Calculated properties

CrSbSe in P213, neutral Sb-on-Se antisite, 24-atom cell; r2SCAN; average nearest-neighbor outward relaxation at the defect site: 0.085 Å; maximum displacement of a host atom from its unrelaxed position: 0.087 Å
Sc$_7$P$_3$ in P6$_3$mc, no. 186, neutral native Sc interstitial, cell size N$_{atoms}$ = 40; r2SCAN; maximum displacement of a host atom from its unrelaxed position: 0.688 Å
MgCd$_4$S$_5$ in I$\bar{4}$m2, no. 119, I substituting for S (site 2 of 3), 1 out of 15; HSE06; calculated max. energy gap near E$_F$: 2.230 eV; calculated gap between the highest occupied and lowest unoccupied levels: 0.000 eV
CsRbPtC$_2$ in P3m1, no. 156, neutral Cs-on-Rb antisite, 30-atom supercell, elemental reference states; r²SCAN+rVV10; E$_{form}$: -0.13 eV
CdSn$_5$Se$_6$(010) surface in C2/m, no. 12, film thickness 18.8 Å; TM; E$_{vac}$ − E$_{VBM}$: 4.36 eV
NbCo$_2$Al$_3$ in P4/mmm, no. 123, Zn substituting for Al (8-fold site), 1 out of 12; LDA (remark: doubtful: it includes the strain energy of another functional's geometry); substitutional energy: 1.05 eV
LaLuO$_3$(11$\bar{2}$0) surface in P3m1, no. 156, film thickness 7.5 Å; PBEsol; E$_{vac}$ − E$_{VBM}$: 4.20 eV
MgCdSSe in Pm, no. 6; PBEsol (remark: without LO-TO splitting); ω$_{max}$(Γ): 336 cm⁻¹
TiTaCo$_3$Cu in R3m, no. 160, neutral vacancy on the Ti sublattice, cell size N$_{atoms}$ = 24; optPBE-vdW; mean density of states in a window of roughly ±0.4 eV centred on E$_F$: 1.310 states/eV per atom; spin polarization near E$_F$: -13.31 %; net μ$_{spin}$ per cell: 3.468 μB; largest on-site spin moment: 0.661 μB
Pt$_3$B in P222$_1$, no. 17; BEEF-vdW; mean density of states in a window of roughly ±0.4 eV centred on E$_F$: 0.468 states/eV per atom
MoCrC2 in P63/mmc; r2SCAN; mean density of states in a window of roughly ±0.4 eV centred on E$_F$: 0.555 states/eV per atom
Ti$_2$Mo$_3$Si$_4$ in P2$_1$/c, no. 14; PBEsol; average volume per atom: 14.5 Å³/atom
AgCrTeF2 in P2/m; r2SCAN; mean density of states in a window of roughly ±0.4 eV centred on E$_F$: 0.194 states/eV per atom; spin polarization near E$_F$: 49.64 %; largest on-site spin moment: 2.964 μB
Sc4S3 in Cmmm; SG4; mean density of states in a window of roughly ±0.4 eV centred on E$_F$: 0.551 states/eV per atom
Hf2NbTe6, neutral Te vacancy (next to 1 Hf and 2 Nb) in a sheet, 27-atom cell; HSE06 (remark: doubtful: the result may have an error that comes from the set-up or the analysis); E$_{vac}$ − E$_F$: 4.79 eV
Ti$_4$TaNb$_3$C$_8$ in C2/m, no. 12, neutral Nb-on-Ti antisite (site 2 of 2), 48-atom supercell, elemental reference states; HSE06 (remark: doubtful: it includes the strain energy of another functional's geometry); E$_{form}$: 0.68 eV
Ti$_5$Al$_2$C$_2$N in R$\bar{3}$m, no. 166, Hf substituting for Ti (next to 3 C), 1 out of 20; PBEsol; substitutional energy: 0.34 eV
CsPbIBr$_2$ in Pmn2$_1$, no. 31; PET-MAD-S 1.6 (machine-learned potential); average volume per atom: 41.2 Å³/atom
scheelite-type BaMoO$_4$, Mn substituting for Mo, 1 out of 4; evGW@r²SCAN; calculated gap between the highest occupied and lowest unoccupied levels: 3.383 eV
AgCu$_4$ in I4/mmm, no. 139; PBEsol; heat of formation: 0.06 eV atom⁻¹
U$_2$N$_2$Te in P$\bar{3}$m1, no. 164; HSE06; mean density of states in a window of roughly ±0.4 eV centred on E$_F$: 0.404 states/eV per atom; spin polarization near E$_F$: 99.48 %; largest on-site spin moment: 1.582 μB
CuAlGe(110) surface in F$\bar{4}$3m, no. 216, film thickness 8.1 Å; PBEsol; mean density of states in a window of roughly ±0.2 eV centred on E$_F$: 0.285 states/eV per atom
La$_3$CrAlS$_7$ in P6$_3$, no. 173; r2SCAN; lattice constant a: 10.24 Å; cell parameter along the c axis: 6.060 Å
Pt$_8$NaNi$_{23}$ in P4/mmm, no. 123; LDA; mean density of states in a window of roughly ±0.4 eV centred on E$_F$: 1.605 states/eV per atom; spin polarization near E$_F$: -42.49 %; largest on-site spin moment: 0.762 μB